Task: estimate the DFT-r2SCAN result for Bi3Ga5O12 (No. 230).
Answer: D_calc 7.88 g/cc, decomposition energy (negative if stable) 25 meV per atom and atomization energy per atom 4.54 eV atom⁻¹

Experiment gives W2B (I4/mcm) a density of 17.13 g/cm³ (X-ray density).
Q: What does DFT-PBEsol give for W2B (No. 140)?
A: The D_calc is 17.27 g/cc, the decomposition energy (negative if stable) is -15 meV per atom and the total DOS at the Fermi energy is 0.60 per eV per atom.

Q: What does r2SCAN+rVV10 give for Sc2Ta3Ge4 (No. 14)?
A: The D_calc is 9.86 g/cc, the decomposition energy (negative if stable) is -64 meV per atom, the atomization energy per atom is 6.20 eV atom⁻¹ and the total DOS at the Fermi energy is 0.38 per eV per atom.

Task: estimate the r2SCAN+rVV10 result for NbNiOs (No. 194).
Answer: D_calc 13.70 g/cc, decomposition energy (negative if stable) -67 meV per atom, atomization energy per atom 7.06 eV atom⁻¹ and total DOS at the Fermi energy 0.40 per eV per atom

Task: estimate the DFT-r2SCAN result for CaNi2Al (No. 194).
Answer: D_calc 4.25 g/cc, decomposition energy (negative if stable) 41 meV per atom, atomization energy per atom 4.10 eV atom⁻¹ and total DOS at the Fermi energy 0.58 per eV per atom

Q: What does r2SCAN+rVV10 give for La5SnSe4 (I4/m)?
A: The D_calc is 6.32 g/cc, the decomposition energy (negative if stable) is 2 meV per atom, the atomization energy per atom is 5.56 eV atom⁻¹ and the total DOS at the Fermi energy is 0.47 per eV per atom.

Q: What does DFT-r2SCAN give for Ti3C2As (No. 194)?
A: The D_calc is 5.51 g/cc, the decomposition energy (negative if stable) is -6 meV per atom, the atomization energy per atom is 6.36 eV atom⁻¹ and the total DOS at the Fermi energy is 0.57 per eV per atom.

Q: What does DFT-r2SCAN give for Be35FeSe36 (P1)?
A: The D_calc is 4.02 g/cc, the decomposition energy (negative if stable) is 108 meV per atom and the atomization energy per atom is 3.99 eV atom⁻¹.

Task: estimate the DFT-r2SCAN result for Ag2InGaO4 (No. 164).
Answer: D_calc 7.22 g/cc, decomposition energy (negative if stable) 47 meV per atom and atomization energy per atom 4.06 eV atom⁻¹

Task: estimate the DFT-r2SCAN result for Dy5Cd (Cmmm).
Answer: D_calc 8.79 g/cc and total DOS at the Fermi energy 1.09 per eV per atom

Q: What does r2SCAN+rVV10 give for AgPbBr3 (R3c)?
A: The D_calc is 5.92 g/cc, the decomposition energy (negative if stable) is 36 meV per atom and the atomization energy per atom is 2.91 eV atom⁻¹.

Task: estimate the DFT-r2SCAN result for ErMoN2 (Pnma).
Answer: D_calc 10.33 g/cc, decomposition energy (negative if stable) -68 meV per atom and total DOS at the Fermi energy 0.07 per eV per atom

Task: estimate the r2SCAN+rVV10 result for Bi3InO6 (No. 206).
Answer: D_calc 8.68 g/cc, decomposition energy (negative if stable) 113 meV per atom and atomization energy per atom 4.11 eV atom⁻¹

Q: What does DFT-r2SCAN give for TlPdSe (No. 12)?
A: The D_calc is 8.57 g/cc, the decomposition energy (negative if stable) is 22 meV per atom, the atomization energy per atom is 3.30 eV atom⁻¹ and the total DOS at the Fermi energy is 0.07 per eV per atom.

Task: estimate the DFT-r2SCAN result for CaAu3Sn2 (No. 12).
Answer: D_calc 10.87 g/cc, decomposition energy (negative if stable) 24 meV per atom, atomization energy per atom 3.59 eV atom⁻¹ and total DOS at the Fermi energy 0.31 per eV per atom

Task: estimate the DFT-r2SCAN result for CaTi2SnO6 (No. 38).
Answer: D_calc 4.54 g/cc, decomposition energy (negative if stable) 37 meV per atom and atomization energy per atom 6.13 eV atom⁻¹

Task: estimate the DFT-r2SCAN result for Nb3C (Pmmn).
Answer: D_calc 7.89 g/cc, decomposition energy (negative if stable) 81 meV per atom, atomization energy per atom 7.09 eV atom⁻¹ and total DOS at the Fermi energy 0.46 per eV per atom

In the lab, Al2CO (wurtzite type, P63mc) shows a density of 3.09 g/cm³ (X-ray density, x-ray diffraction).
Q: What does DFT-r2SCAN give for Al2CO (No. 166)?
A: The D_calc is 3.44 g/cc, the decomposition energy (negative if stable) is 85 meV per atom and the atomization energy per atom is 5.83 eV atom⁻¹.

Q: What does DFT-r2SCAN give for NbAl (Cmmm)?
A: The D_calc is 5.97 g/cc, the decomposition energy (negative if stable) is 50 meV per atom, the atomization energy per atom is 5.36 eV atom⁻¹ and the total DOS at the Fermi energy is 0.40 per eV per atom.

Q: What does DFT-r2SCAN give for Ca3BN3 (No. 123)?
A: The D_calc is 2.82 g/cc, the decomposition energy (negative if stable) is -52 meV per atom and the atomization energy per atom is 5.10 eV atom⁻¹.

Task: estimate the r2SCAN+rVV10 result for Y2RhGa (No. 11).
Answer: D_calc 6.54 g/cc, decomposition energy (negative if stable) 50 meV per atom, atomization energy per atom 5.15 eV atom⁻¹ and total DOS at the Fermi energy 0.84 per eV per atom

Task: estimate the r2SCAN+rVV10 result for Ag2MgGeS4 (No. 82).
Answer: D_calc 4.15 g/cc, decomposition energy (negative if stable) 18 meV per atom and atomization energy per atom 3.70 eV atom⁻¹

Q: What does r2SCAN+rVV10 give for chalcopyrite ZnSiSb2 (treated as non-magnetic)?
A: The D_calc is 5.16 g/cc and the atomization energy per atom is 3.02 eV atom⁻¹.

Task: estimate the DFT-r2SCAN result for ZnSe2 (No. 113).
Answer: D_calc 4.81 g/cc, decomposition energy (negative if stable) 97 meV per atom and atomization energy per atom 2.65 eV atom⁻¹

Q: What does r2SCAN+rVV10 give for LiZn2V3O8 (C2/m)?
A: The D_calc is 4.93 g/cc, the decomposition energy (negative if stable) is -5 meV per atom and the atomization energy per atom is 5.43 eV atom⁻¹.

Task: estimate the DFT-r2SCAN result for Mg32MnRh31Si32 (No. 8).
Answer: D_calc 5.55 g/cc, decomposition energy (negative if stable) 4 meV per atom, atomization energy per atom 4.64 eV atom⁻¹ and total DOS at the Fermi energy 0.37 per eV per atom

Q: What does DFT-r2SCAN give for Ru2Ge (Pnma)?
A: The D_calc is 11.06 g/cc, the decomposition energy (negative if stable) is 98 meV per atom, the atomization energy per atom is 5.57 eV atom⁻¹ and the total DOS at the Fermi energy is 0.79 per eV per atom.

Q: What does r2SCAN+rVV10 give for CaAsS3 (C2/m)?
A: The D_calc is 2.78 g/cc, the decomposition energy (negative if stable) is 96 meV per atom and the atomization energy per atom is 3.89 eV atom⁻¹.

Task: estimate the r2SCAN+U result for Zn7Ni8CrO16 (No. 12).
Answer: D_calc 6.74 g/cc and decomposition energy (negative if stable) 111 meV per atom

Q: What does DFT-r2SCAN give for Bi7Zn16AlV8O48 (No. 1)?
A: The D_calc is 5.95 g/cc, the decomposition energy (negative if stable) is 25 meV per atom and the atomization energy per atom is 4.67 eV atom⁻¹.

Q: What does DFT-r2SCAN give for CuSiO3 (No. 51)?
A: The D_calc is 3.98 g/cc, the decomposition energy (negative if stable) is 56 meV per atom and the atomization energy per atom is 5.48 eV atom⁻¹.

Task: estimate the DFT-r2SCAN result for MgZr3N4 (No. 221).
Answer: D_calc 6.29 g/cc, decomposition energy (negative if stable) -19 meV per atom, atomization energy per atom 6.55 eV atom⁻¹ and total DOS at the Fermi energy 0.16 per eV per atom